Calculated properties

At the PBEsol level, a neutral Mg-on-Ru antisite defect in MgRu2Sn2 (P4/mbm, tetragonal) (30-atom supercell) shows a density of states within about 0.4 eV of the Fermi level of 0.412 states/eV per atom.
According to HSE06, Mg2ZrPt9 (P4/mmm) has a density of states within about 0.4 eV of the Fermi level of 0.548 states/eV per atom.
At the HSE06 level, a neutral Ni vacancy in YNi3AlB (P6/mmm) (36-atom cell) shows a density of states within about 0.4 eV of the Fermi level of 0.402 states/eV per atom.
According to r2SCAN, Cu10ScZr (Pmmm, orthorhombic) has a lattice constant a of 4.056 Å, a lattice constant b of 4.831 Å and a lattice constant c of 8.354 Å.